First-principles data

Nb5In (P4/mmm, no. 123), (001)-plane biaxial strain: +2.4% by r2SCAN+D3(BJ)-ATM => theoretical band gap 0.00 eV
CsPH2 (Imm2) by PET-MAD-S 1.6 (machine-learned potential) => ΔHf -0.36 eV/atom